When Ca4Cu3Zn2As5 in P63/mmc, #194 is calculated with r²SCAN, the n(Cu 3d) per atom summed over filled states is 9.8, the copper 3d band centre (filled states only, valence band top at zero) is -3.60 eV, the n(Zn 3d) per atom summed over filled states is 10, the zinc 3d band centre (filled states only, valence band top at zero) is -8.25 eV, the n(As 4s) per atom summed over filled states is 1.7 and the arsenic 4s band centre (filled states only, valence band top at zero) is -11.83 eV.
When Sc5Co2Sn in I4/mcm is calculated with r²SCAN, the n(Sn 5p) per atom summed over filled states is 3.6 and the occupied Sn 5p band center relative to the Fermi level is -2.44 eV.
When Fe(OH)Br in C2/m, #12 is calculated with r2SCAN+U+rVV10, the n(Fe 3d) per atom summed over filled states is 6.2, the iron 3d band centre (filled states only, valence band top at zero) is -3.29 eV, the n(O 2p) per atom summed over filled states is 5.2, the oxygen 2p band centre (filled states only, valence band top at zero) is -4.61 eV, the n(H 1s) per atom summed over filled states is 0.3 and the hydrogen 1s band centre (filled states only, valence band top at zero) is -7.09 eV.
When SrZnMnF6 in P312, #149 is calculated with r2SCAN+U, the n(Zn 3d) per atom summed over filled states is 10, the zinc 3d band centre (filled states only, valence band top at zero) is -4.55 eV, the n(Mn 3d) per atom summed over filled states is 5.1, the manganese 3d band centre (filled states only, valence band top at zero) is -1.64 eV, the n(F 2p) per atom summed over filled states is 5.8 and the fluorine 2p band centre (filled states only, valence band top at zero) is -4.24 eV.
We ran r²SCAN on BaPO3F in P21/c and found that its n(F 2p) per atom summed over filled states is 5.6 and its fluorine 2p band centre (filled states only, valence band top at zero) is -5.34 eV.
We ran r²SCAN on PbEuF7 in P21 and found that its n(Eu 4f) per atom summed over filled states is 6.1, its europium 4f band centre (filled states only, valence band top at zero) is -0.57 eV, its n(F 2p) per atom summed over filled states is 5.5 and its fluorine 2p band centre (filled states only, valence band top at zero) is -2.44 eV.
We ran r²SCAN on Y2Pd4InSn in P-3m1, #164 and found that its n(In 5p) per atom summed over filled states is 2.2, its occupied In 5p band center relative to the Fermi level is -2.75 eV, its n(Sn 5s) per atom summed over filled states is 1.4, its occupied Sn 5s band center relative to the Fermi level is -7.90 eV, its n(Sn 5p) per atom summed over filled states is 2.9 and its occupied Sn 5p band center relative to the Fermi level is -3.00 eV.
We ran r²SCAN on Sr2Zn2GeSi in P-6m2, #187 and found that its n(Si 3p) per atom summed over filled states is 4.2 and its occupied Si 3p band center relative to the Fermi level is -2.12 eV.